| compound | space group | case | method | remark | valence band maximum below the vacuum level [eV] |
|---|---|---|---|---|---|
| ZnMoF6 | R-3 | (11-20) surface, 10.4 Å film | HSE06 | - | 7.26 |
| ScAgF4 | #14 | (010) surface, d_slab = 10.3 Å | LDA | - | 6.84 |
| InGa2As2Sb | #44 | (100) surface, d_slab = 8.4 Å | MS2 | - | 4.87 |
| zirconia | - | slab cut parallel to the (110) plane, ~7 Å thick, outermost O replaced by Se | LDA | - | 4.83 |
| hafnium oxide | - | slab cut parallel to the (110) plane, ~11 Å thick, outermost O replaced by S | HSE06 | - | 4.08 |
| cesium borohydride | #216 | (001) surface, d_slab = 7.2 Å | HISS | - | 7.84 |
| PdSeI2 | #2 | (100) surface, d_slab = 12.3 Å | r²SCAN | - | 5.57 |
| In2Ga2AlSb5 | #119 | (100) surface, d_slab = 6.7 Å | HSE12s | - | 4.96 |
| Pt4S3Se5 | #8 | 2D slab, 2 layers thick | r2SCAN+D3(BJ) | doubtful | 5.07 |
| TlPS3 | #71 | (110) surface, d_slab = 10.2 Å | r²SCAN | - | 5.94 |
| InAl2NP2 | #119 | (100) surface, d_slab = 5.6 Å | TASK | - | 4.58 |
| double perovskite Sr2LuBiO6 | - | (010) surface, d_slab = 5.9 Å | r²SCAN | - | 5.03 |